Calculated properties

crystal & symmetry & theory & average distance from Ag to its 5 nearest neighbors [angstrom] \\
\hline
ZnAuAgMgCa & No. 20 & r2SCAN & 2.712 \\